Compound, Case, Functional, Remark, Calculated average position of the spin-majority impurity-derived gap band with respect to the valence band top [eV], Calculated offset from the valence band maximum to the bottom of the majority-spin in-gap dopant band [eV], "Calculated upper edge of the majority-spin impurity band in the gap, measured from the valence band maximum [eV]", Occupancy of the majority-spin in-gap impurity band [%], Degree of localisation on I of the majority-spin impurity band in the gap [%], "in-gap IB weight on the NN atoms of I (majority spin, ↑) [%]"
"I-doped 2H-MoSe₂ (P63/mmc, 6.25% of Se sites substituted, 2.0×10²¹ cm⁻³)", "bulk layered material, ordered neutral dopants, lattice constants fixed at pristine r2SCAN+rVV10 values, SOC neglected", HSE06 on r2SCAN+rVV10 geometries, not checked against measurements; its carriers are neither clearly free nor bound, 1.11, 0.60, 1.78, 84, 9, 72